Computed values

| Formula | Case | Functional | Remark | Result |
|---|---|---|---|---|
| single gas-phase pair of neutral B and In atoms | most stable electronic state found, E = 0 for the dissociated atoms | scalar-relativistic Hartree-Fock | not checked against measurements | energy relative to the separated atoms at R = 0.9 Å 70.86 eV; energy relative to the separated atoms at R = 1 Å 46.50 eV; energy relative to the separated atoms at R = 1.1 Å 31.33 eV; energy relative to the separated atoms at R = 1.2 Å 21.39 eV; energy relative to the separated atoms at R = 1.3 Å 14.61 eV; energy relative to the separated atoms at R = 1.4 Å 9.716 eV |
| single gas-phase pair of neutral P and Sn atoms | most stable electronic state found, E = 0 for the dissociated atoms | scalar-relativistic LDA | not checked against measurements | energy relative to the separated atoms at R = 1.2 Å 48.58 eV; energy relative to the separated atoms at R = 1.3 Å 31.48 eV; energy relative to the separated atoms at R = 1.4 Å 19.70 eV; energy relative to the separated atoms at R = 1.5 Å 11.49 eV; energy relative to the separated atoms at R = 1.6 Å 5.806 eV; energy relative to the separated atoms at R = 1.8 Å -0.592 eV |
| single gas-phase pair of neutral Be and Ru atoms | most stable electronic state found, E = 0 for the dissociated atoms | scalar-relativistic LDA | not checked against measurements | energy relative to the separated atoms at R = 0.125 Å 8152.9 eV; energy relative to the separated atoms at R = 0.15 Å 5894.8 eV; energy relative to the separated atoms at R = 0.2 Å 3455.6 eV; energy relative to the separated atoms at R = 0.25 Å 2238.0 eV; energy relative to the separated atoms at R = 0.3 Å 1504.3 eV; energy relative to the separated atoms at R = 0.35 Å 1030.0 eV |
| single gas-phase pair of neutral N and Si atoms | most stable electronic state found, E = 0 for the dissociated atoms | scalar-relativistic ωB97M-V | not checked against measurements; the basis may hold a barely bound electron too tightly | energy relative to the separated atoms at R = 0.15 Å 3889.0 eV |
| single gas-phase pair of neutral As and Y atoms | most stable electronic state found, E = 0 for the dissociated atoms | scalar-relativistic r²SCAN | not checked against measurements | energy relative to the separated atoms at R = 0.7 Å 625.5 eV; energy relative to the separated atoms at R = 0.8 Å 378.9 eV; energy relative to the separated atoms at R = 0.9 Å 242.1 eV; energy relative to the separated atoms at R = 1 Å 159.1 eV; energy relative to the separated atoms at R = 1.1 Å 105.5 eV; energy relative to the separated atoms at R = 1.2 Å 69.73 eV |
| single gas-phase pair of neutral Si and Cu atoms | most stable electronic state found, E = 0 for the dissociated atoms | scalar-relativistic Hartree-Fock | not checked against measurements | energy relative to the separated atoms at R = 0.2 Å 7745.1 eV; energy relative to the separated atoms at R = 0.25 Å 4891.0 eV; energy relative to the separated atoms at R = 0.3 Å 3192.7 eV; energy relative to the separated atoms at R = 0.35 Å 2165.1 eV; energy relative to the separated atoms at R = 0.4 Å 1506.4 eV; energy relative to the separated atoms at R = 0.45 Å 1076.1 eV |
| single gas-phase pair of neutral Sc and Se atoms | most stable electronic state found, E = 0 for the dissociated atoms | scalar-relativistic ωB97M-V | not checked against measurements | energy relative to the separated atoms at R = 0.25 Å 7780.3 eV; energy relative to the separated atoms at R = 0.3 Å 5064.1 eV; energy relative to the separated atoms at R = 0.35 Å 3492.8 eV; energy relative to the separated atoms at R = 0.4 Å 2500.3 eV; energy relative to the separated atoms at R = 0.45 Å 1760.1 eV; energy relative to the separated atoms at R = 0.5 Å 1261.6 eV |
| single gas-phase pair of neutral Cr and Au atoms | most stable electronic state found, E = 0 for the dissociated atoms | scalar-relativistic ωB97M-V | not checked against measurements | energy relative to the separated atoms at R = 1.3 Å 41.69 eV; energy relative to the separated atoms at R = 1.4 Å 27.44 eV; energy relative to the separated atoms at R = 1.5 Å 17.38 eV; energy relative to the separated atoms at R = 1.6 Å 10.76 eV; energy relative to the separated atoms at R = 1.8 Å 3.342 eV; energy relative to the separated atoms at R = 2 Å -0.031 eV |